Calculated properties

BiZr2Sc2Sb in I4mm, #107 was studied in r2SCAN+rVV10, where its volume equals 23.4 Å³/atom. Within rVV10, 1T-TaS2 in P-3m1 (+2.4% uniaxial strain along [11-20]) is found to have a lowest ω_opt(Γ) (< 0 if imaginary) of 197.9 cm⁻¹. Within r2SCAN meta-GGA, HgPbNa2Cl6 in R3, #146 (uniaxially strained by -1.5% along [1-100]) is found to have a strain energy of 0.380 meV atom⁻¹ and a uniaxial stress (tension positive) of -0.300 GPa. SnZnCs2Te4 in I-42m, #121 was studied in GW (G0W0@PBE), where its calculated energy band gap equals 1.95 eV. TiAgNaRb2Te4 in C222, #21 was studied in MACE-MPA-0+D3(BJ) (machine-learned potential), where its volume equals 35.5 Å³/atom. CuSrO6I in P312, #149 (uniaxially strained by -0.75% along [1-100]) was studied in AM05, where its magnetic moment equals 0.22 Bohr magnetons per atom. Within DFT-LDA, W5Pb in Cmmm is found to have a density of states within about 0.2 eV of the Fermi energy of 0.759 states/eV per atom. FeCeGe3 in I4mm, #107 (uniaxially strained by -1% along [001]) was studied in DFT-LDA, where its volume equals 17.2 Å³/atom. Within HSE06 hybrid DFT, RhRu2YB2 in Cmmm, #65 is found to have a calculated energy band gap of 0.00 eV. ZrLu2N3 in P-3m1, #164 was studied in BLYP, where its calculated energy band gap equals 0.00 eV. Within GGA-PBEsol, VGa3O7 in R3m, #160 (under biaxial strain of +2% in the (11-20) plane) is found to have a static relative permittivity of 10.9. Within HSE06 hybrid DFT, SnAg3F7 in Cm, #8 (under 4 GPa pressure) is found to have a calculated energy band gap of 2.48 eV. Within r2SCAN meta-GGA, GaAlB2Sb3As in Pm, #6 (remark: doubtful: the gap is so narrow that the bands may be inverted) is found to have a harmonic average of the effective mass of holes over crystal directions of 0.186 m_e. Zn5Ga in P-6m2, #187 was studied in HSE06 hybrid DFT (remark: doubtful: it includes the strain energy of another functional's geometry), where its heat of formation equals 0.04 eV/atom. Within r2SCAN meta-GGA, InSnBi in F-43m (remark: doubtful) is found to have a density of states within about 0.4 eV of the Fermi energy of 0.434 states/eV per atom. PtRuZrSc in F-43m, #216 was studied in MS-B86bl, where its density of states within about 0.2 eV of the Fermi energy equals 0.717 states/eV per atom and its ⟨vF⟩ equals 4.462 10⁵ m/s.